Calculated properties

Crystal  Symmetry  Method  Result  experiment
PdHgRb2F6  #14  r²SCAN  volume per atom 17.2 Å³ per atom  -
CsRb2P  P63/mmc  r²SCAN+rVV10  volume per atom 41.6 Å³ per atom  -
Tl3CuBr5  C2/c  r²SCAN  volume per atom 32.0 Å³ per atom  -
FeRuP2O8  #12  r²SCAN+U  net magnetization 0.00 μ_B/atom  -
CsCu3S2  P-3m1  PBE  formation energy -0.55 eV/atom  -
zinc-blende MgSe  #216  HSE06  calculated minimum direct band gap 3.68 eV  band gap = 4.05 eV (zinc blende, 300 K)
PtY2Te2  #164  PBE  formation energy -1.05 eV/atom  -
LuRbS2  #166  r²SCAN  G-modulus 32 GPa; modulus of elasticity 78 GPa  -
Hg2Li5As3Se12  #7  r²SCAN  formation energy -0.55 eV/atom  -
BiAsBr5Cl  #2  r²SCAN+D4  calculated minimum direct band gap 3.11 eV  -
HgRbCs2F5  #65  HSE06  calculated E_g 3.66 eV  -
Mg3PoSe2  #119  an optimally tuned hybrid with spin-orbit coupling  calculated E_g 2.33 eV  -
MgLiSbO4  #12  r²SCAN  net magnetization 0.00 μ_B/atom  -
Ir2MnB3  #189  r²SCAN  bulk modulus B_0 296 GPa  -
Mn2O3  #15  r²SCAN+rVV10  net magnetization 0.00 μ_B/atom  -
Ir4KB4  #86  PBE  volume per atom 13.1 Å³ per atom  -